We ran HSE06 on a gallium vacancy defect in cubic GaAs (charge -2, spin 1/2, about C3v symmetry, nucleus: Ga with 4 As at 2.43 to 2.48 Å, 4.61 Å from the atom with the most spin, mean of 6 alike) (remark: sensitive to the k-mesh; rough, as it's sensitive to the k-mesh; the isotropic part lacks core polarization) and found that its ⁶⁹Ga principal hyperfine coupling constant (smallest in magnitude) is -8.12 MHz, its gallium-69 hyperfine parameter along the principal axis of second-strongest coupling is -8.47 MHz and its ⁶⁹Ga principal hyperfine coupling constant (largest in magnitude) is -8.85 MHz.
When a nitrogen vacancy defect neighboring iron replacing gallium in wurtzite GaN (P63mc, hexagonal) (charge 0, spin 2, about Cs symmetry, nucleus: Ga with 4 N at 1.92 to 1.96 Å, 3.16 Å from the atom with the most spin, mean of 4 alike) is calculated with HSE06 (remark: the isotropic part lacks core polarization), the ⁶⁹Ga principal hyperfine coupling constant (smallest in magnitude) is 8.03 MHz, the gallium-69 hyperfine parameter along the principal axis of second-strongest coupling is 8.91 MHz and the ⁶⁹Ga principal hyperfine coupling constant (largest in magnitude) is 11.0 MHz.
We ran HSE06 on lithium replacing zinc in monoclinic InGaZnO4 (P2/m, monoclinic) (Ga and Zn ordered in rows, charge +1, spin 1, about C1 symmetry, nucleus: Ga with 5 O at 1.85 to 2.10 Å, 1.98 Å from the atom with the most spin, mean of 2 alike) (remark: the isotropic part lacks core polarization) and found that its ⁶⁹Ga principal hyperfine coupling constant (smallest in magnitude) is -31.2 MHz, its gallium-69 hyperfine parameter along the principal axis of second-strongest coupling is -32.2 MHz and its ⁶⁹Ga principal hyperfine coupling constant (largest in magnitude) is -33.2 MHz.
When Al on Ga's site next to a vacancy of Ga in β-Ga2O3 (C2/m) (charge -1, spin 1, on the Ga site with 4 O at a mean 1.84 Å and the Ga site with 4 O at a mean 1.84 Å, about C2h symmetry, nucleus: Ga with 4 O at 1.82 to 1.86 Å, 4.28 Å from the atom with the most spin, mean of 2 alike) is calculated with HSE06 (remark: the isotropic part lacks core polarization), the ⁶⁹Ga principal hyperfine coupling constant (smallest in magnitude) is -1.62 MHz, the gallium-69 hyperfine parameter along the principal axis of second-strongest coupling is -2.13 MHz and the ⁶⁹Ga principal hyperfine coupling constant (largest in magnitude) is -2.22 MHz.
When Ga on Si's site in alpha-quartz SiO2 (P3221) (charge +1, spin 1, about C1 symmetry, nucleus: Ga with 4 O at 1.74 to 1.93 Å, part of the defect, 1.89 Å from the atom with the most spin) is calculated with HSE06 (remark: HSE06, which gave the structure, may spread the hole too far; the isotropic part lacks core polarization), the ⁶⁹Ga principal hyperfine coupling constant (smallest in magnitude) is -73.6 MHz, the gallium-69 hyperfine parameter along the principal axis of second-strongest coupling is -76.6 MHz and the ⁶⁹Ga principal hyperfine coupling constant (largest in magnitude) is -78.3 MHz.
We ran HSE06 on a phosphorus–gallium divacancy in zinc-blende GaP (F-43m, cubic) (charge -3, spin 1/2, about Cs symmetry, nucleus: Ga with 4 P at 2.35 to 2.37 Å, 3.95 Å from the atom with the most spin, mean of 2 alike) (remark: the isotropic part lacks core polarization) and found that its ⁶⁹Ga principal hyperfine coupling constant (smallest in magnitude) is 139 MHz, its gallium-69 hyperfine parameter along the principal axis of second-strongest coupling is 141 MHz and its ⁶⁹Ga principal hyperfine coupling constant (largest in magnitude) is 157 MHz.